First-principles data

compound, space group, system, theory, remark, substitution energy [eV]
YAlGeO5, "Pbam, no. 55", "N replacing O (NO) (next to 2 Ge), 1 in 20", r²SCAN, -, 5.33
Pt4S4SeTe3, "Cm, no. 8", "P replacing S (PS) (site 1 of 3), 1 in 12", PET-OMat-S+D3(BJ) (machine-learned potential), -, 0.25
In4AlP4As, "I-4m2, no. 119", "Zn replacing Al (ZnAl), 1 in 5", optB86b-vdW, doubtful: it includes the strain energy of another functional's geometry, 1.29
Ta3RhCo8, P2/m, "Ti substituting for Ta (next to 10 Co and 2 Rh), 1 in 6", PBEsol, -, -0.16
beta-gallium(II) selenide, "P6_3/mmc, no. 194", "Ru replacing Ga (RuGa), 1 in 16", r2SCAN+D3(BJ)-ATM, doubtful: it includes the strain energy of another functional's geometry, 2.69
HfSe3, P21/m, "Au substituting for Se (site 1 of 3), 1 in 24", r2SCAN+D3(BJ), -, 1.08
PtCoO2, "R-3m, no. 166", "Au replacing Pt (AuPt), 1 in 7", HSE06, doubtful: it includes the strain energy of another functional's geometry, 1.32
akimotoite (magnesium metasilicate), -, "Te replacing Si (TeSi), 1 in 8", r²SCAN, -, 8.57
L12 ScGa3, Pm-3m, "Sn substituting for Ga, 1 in 24", r²SCAN, -, 0.70
Ni5InP, "P4/mmm, no. 123", "Co replacing Ni (CoNi) (12-fold site), 1 in 20", vdW-DF-cx, doubtful: it includes the strain energy of another functional's geometry, 0.62
GaAlS2Se, "Cm, no. 8", "Pb replacing Al (PbAl), 1 in 6", MACE-MPA-0 (machine-learned potential), -, 2.33
CdI2-type hafnium disulphide, -, "Ir replacing Hf (IrHf), 1 in 9", PBEsol, doubtful: it includes the strain energy of another functional's geometry, 4.87
MgGeP2, I-42d, "Y substituting for Mg, 1 in 8", PET-OMat-S+D3(BJ) (machine-learned potential), -, -0.45
MgCu2GeTe4, "I-42m, no. 121", "Pd replacing Cu (PdCu), 1 in 8", vdW-DF2, -, 0.18
V6PtIn, Pm-3, "Pd substituting for Pt, 1 in 4", r²SCAN, -, 1.48
gadolinium aluminate perovskite, "Pnma, no. 62", "Si replacing Al (SiAl), 1 in 8", r²SCAN, doubtful: it includes the strain energy of another functional's geometry, 3.70